Simulation summary

Within r2SCAN+rVV10, a shorted capacitor of tetragonal (P4mm) BaTiO3 (001) between Cr(001) electrodes (16 cation planes thick, ending in TiO2 below and BaO above, bcc Cr strained to fit the film, abrupt single-domain model, polarized away from the top interface, reached by spontaneous reversal from the opposite polarity, planes counted from the interface that the polarization points away from) (remark: not checked against measurements) is found to have an out-of-plane polar shift between the cation and anion sublattices at cation layer 13 of 0.11 Å, an out-of-plane polar shift between the cation and anion sublattices at cation layer 14 of 0.12 Å, an out-of-plane polar shift between the cation and anion sublattices at cation layer 15 of 0.10 Å and an out-of-plane polar shift between the cation and anion sublattices at cation layer 16 of 0.08 Å.